| Compound | Space group | Functional | Remark | ΔE$_{mix}$ vs. Fm$\bar{3}$m Ba$_2$ScAsO$_6$ and Fm$\bar{3}$m Ba$_2$ScAsS$_6$ [meV/atom] |
|---|---|---|---|---|
| Ba2ScAsS3O3 | Fmm2 | r²SCAN | doubtful: the cell and its end members may not have kept one structure | 149.6 |